Calculated properties

Compound	System	Method	Minimum Wiberg bond index between Cr and the ligand's phosphoryl O	Greatest Cr–phosphoryl O bond order (Wiberg) to the ligand	Minimum Cr–water Wiberg bond order	Largest Wiberg index between chromium and any aqua ligand
aqueous [Cr(C2H5O7P2)(H2O)4]	octahedral, quartet, ligand bound by 2 phosphoryl O, protonated at alcohol O and phosphoryl O; ligand, in any protonation state: 1-hydroxyethane-1,1-diphosphonate	ωB97M-V/SMD//B3LYP-D4 with no outer waters	0.47	0.53	0.28	0.36